compound  space group  system  method  cell length a [Å]  b-axis lattice constant [Å]  c lattice constant [Å]  average distance from the dopant site to its 3 nearest neighbors [Å]  relative change in mean atomic volume [%]
CuIn<sub>2</sub>S<sub>2</sub>Se<sub>2</sub>  No. 5  substitutional bromine impurity at the selenium site, substitution level 1/10  r²SCAN  7.771  11.44  5.528  2.779  1.192